First-principles data

r²SCAN+SOC run on HfTa2C2 [No. 71], neutral C interstitial (C_i), 35-atom simulation cell, with respect to the elemental phases (remark: doubtful: it includes the strain energy of another functional's geometry) finished: formation energy E_f = -1.56 eV
DFT-r2SCAN run on NbRuIr2 [No. 123], neutral Ir monovacancy (V_Ir), 32-atom simulation cell, with respect to the elemental phases finished: formation energy E_f = 3.48 eV
rev-vdW-DF2 run on MgHf3N4 [No. 221], neutral N monovacancy (V_N) (next to 6 Hf), 32-atom simulation cell, with respect to the elemental phases (remark: doubtful: it includes the strain energy of another functional's geometry) finished: formation energy E_f = 4.22 eV
DFT-r2SCAN run on PdIn2 [No. 140], neutral Pd interstitial (Pd_i), indium-rich, 24 atoms/cell finished: formation energy E_f = 1.61 eV
SevenNet-0 (machine-learned potential) run on K2LaRuO6 [Fm-3m], neutral O vacancy, 30-atom cell, from the pure elements finished: formation energy E_f = 0.09 eV
DFT-r2SCAN run on AgVF6 [No. 132], neutral vanadium monovacancy (v_V), 32-atom simulation cell, with respect to the elemental phases finished: formation energy E_f = 17.13 eV
r²SCAN+SOC run on ScHfZr2N4 [No. 10], neutral Sc monovacancy (V_Sc), 32-atom simulation cell, with respect to the elemental phases (remark: doubtful: it includes the strain energy of another functional's geometry) finished: formation energy E_f = 3.64 eV
DFT-HSE06 run on ordered Hf2In0.5Ga0.5 [No. 124], neutral In interstitial (In_i), 24-atom simulation cell, with respect to the elemental phases (remark: doubtful: it includes the strain energy of another functional's geometry) finished: formation energy E_f = 3.62 eV
MACE-MPA-0 (machine-learned potential) run on MnAu2Al [No. 123], neutral Mn monovacancy (V_Mn), 32-atom simulation cell, with respect to the elemental phases (remark: not the ground state) finished: formation energy E_f = 0.16 eV
DFT-r2SCAN run on Y4Ir4Ga [No. 12], neutral Ir monovacancy (V_Ir) (10-fold site), 27-atom simulation cell, with respect to the elemental phases finished: formation energy E_f = 1.63 eV
DFT-PBEsol run on ScZnVO4 [No. 74], neutral Sc monovacancy (v_Sc), 28-atom simulation cell, with respect to the elemental phases finished: formation energy E_f = 5.45 eV
MACE-MPA-0 (machine-learned potential) run on Sr3Pd4Bi2Sb2 [No. 164], neutral Pd monovacancy (V_Pd) (3-fold site), 44-atom simulation cell, with respect to the elemental phases finished: formation energy E_f = 0.96 eV
MS-B86bl run on Sc3GeN2 [No. 194], neutral Sc monovacancy (V_Sc) (3-fold site), 36-atom simulation cell, with respect to the elemental phases (remark: doubtful: it includes the strain energy of another functional's geometry) finished: formation energy E_f = 3.89 eV
DFT-r2SCAN run on Ca2Pt3Cu [No. 166], neutral Cu antisite on the Ca site (Cu_Ca), 24-atom simulation cell, with respect to the elemental phases finished: formation energy E_f = 2.29 eV
DFT-r2SCAN run on Y3NiCu2Al3 [No. 157], neutral Al monovacancy (V_Al), 27-atom simulation cell, with respect to the elemental phases finished: formation energy E_f = 2.30 eV
DFT-r2SCAN run on Ir3InAl2 [P4/mmm], neutral Ir-on-Al antisite, 24-atom cell, from the pure elements finished: formation energy E_f = 3.71 eV
SevenNet-0 (machine-learned potential) run on Sc4Ga3Ge [No. 25], neutral Sc antisite on the Ga site (Sc_Ga) (site 1 of 3), 32-atom simulation cell, with respect to the elemental phases (remark: doubtful: it relaxed to a cell whose proportions differ from the given one's by over 8%) finished: formation energy E_f = 1.92 eV
DFT (LDA) run on ordered In0.25Ga0.75As0.75Sb0.25 [No. 38], neutral Ga monovacancy (V_Ga) (next to 2 As and 2 Sb), 32-atom simulation cell, with respect to the elemental phases (remark: doubtful: it includes the strain energy of another functional's geometry) finished: formation energy E_f = 2.64 eV
OFR2 run on ScRhGa5 [No. 123], neutral Ga monovacancy (V_Ga) (12-fold site), 28-atom simulation cell, with respect to the elemental phases (remark: doubtful: it includes the strain energy of another functional's geometry) finished: formation energy E_f = 1.13 eV
DFT-r2SCAN run on Ba2CuO2F [No. 166], neutral Ba monovacancy (V_Ba), 42-atom simulation cell, with respect to the elemental phases finished: formation energy E_f = 6.51 eV
DFT-PBEsol run on FeCo3Si4 [No. 146], neutral Co antisite on the Si site (Co_Si) (next to 5 Co, 2 Fe and 6 Si), 32-atom simulation cell, with respect to the elemental phases finished: formation energy E_f = 2.10 eV
HSE06+D3(BJ) run on TiCl3 [C2/c], neutral Cl vacancy (site 3 of 3), 32-atom cell, Ti-rich (remark: doubtful: it includes the strain energy of another functional's geometry) finished: formation energy E_f = 0.58 eV
PET-MAD-S 1.6 (machine-learned potential) run on Ti7Nb3Ga3Sb3 [No. 189], neutral Ti monovacancy (V_Ti) (8-fold site), 32-atom simulation cell, with respect to the elemental phases finished: formation energy E_f = 1.59 eV
r²SCAN+D3(BJ) run on Pt3TeS3Se2 [P3m1], neutral F interstitial, 36-atom cell, from the pure elements finished: formation energy E_f = -1.39 eV
DFT-r2SCAN run on RhNi [No. 141], neutral Ni monovacancy (V_Ni), rhodium-rich, 36 atoms/cell finished: formation energy E_f = 1.42 eV
DFT-PBEsol run on B2AsP [No. 115], neutral As monovacancy (V_As), 32-atom simulation cell, with respect to the elemental phases finished: formation energy E_f = 5.29 eV
DFT-PBEsol run on V3Co13 [No. 38], neutral Co monovacancy (v_Co) (site 6 of 7), vanadium-rich, 32 atoms/cell (remark: doubtful) finished: formation energy E_f = 2.00 eV
SevenNet-0 (machine-learned potential) run on ordered Sn0.25Si1.25Ge0.5C [No. 25], neutral Ge antisite on the Sn site (Ge_Sn), 48-atom simulation cell, with respect to the elemental phases (remark: doubtful: it relaxed to a cell whose proportions differ from the given one's by over 8%) finished: formation energy E_f = -0.99 eV
SevenNet-l3i5 (machine-learned potential) run on HfTiWGe6 [No. 3], neutral Hf monovacancy (V_Hf), 36-atom simulation cell, with respect to the elemental phases finished: formation energy E_f = 2.40 eV
DFT-PBEsol run on Mg2ZrRh [F-43m], neutral Rh vacancy, 32-atom cell, from the pure elements finished: formation energy E_f = 3.01 eV
PET-OMat-S (machine-learned potential) run on RhCoZnGa [F-43m], neutral Ga vacancy, 32-atom cell, from the pure elements finished: formation energy E_f = 3.12 eV
DFT-HSE06 run on Ti3Ir [No. 225], neutral Ir monovacancy (V_Ir), iridium-rich, 32 atoms/cell (remark: doubtful: it includes the strain energy of another functional's geometry) finished: formation energy E_f = 5.14 eV